{"compound": "gas-phase electron-impact dissociative ionization e + Si2Cl6 → Si(SiCl3)Cl2⁺ + Cl + 2e", "method": "ωB97M-V//ωB97X-D3(BJ)", "remark": "not checked against measurements", "minimum energy thermochemically required for the reaction at 0 K [eV]": 12.10}
{"compound": "amorphous In-Ga-Zn-O (In:Ga:Zn = 2:3:1)", "system": "O atom (neighbours Ga at 1.91 Å (which has 3 O), Zn at 1.95 Å (4 O), In at 2.37 Å (5 O), In at 2.38 Å (5 O); 2.19 Å from the defect) at an O vacancy (charge +1; the missing O was bonded to 2 In and 2 Ga; nearest metals Ga at 1.8 Å, Ga at 2.1 Å, In at 2.2 Å, In at 2.5 Å and Zn at 3.3 Å)", "method": "HSE06 on r²SCAN geometries", "remark": "a learned potential made the glass; this form is never the stable one in HSE06", "s-projected atomic spin population (PAW sphere) [electrons]": 0.012, "spin-up minus spin-down p occupancy of the atom's PAW sphere [electrons]": 0.066}